Calculated properties

| Formula | Space group | Theory | Result |
|---|---|---|---|
| YC (yttrium monocarbide) | No. 12 | r2SCAN | lattice constant a 12.37 Å; cell length b 3.524 Å; lattice parameter c 8.899 Å; theoretical density 4.596 g cm⁻³; average nearest-neighbor distance 1.903 Å; β (conventional cell) 131.2 ° |
| TaAuAl | No. 129 | PBEsol | E_f -0.26 eV atom⁻¹ |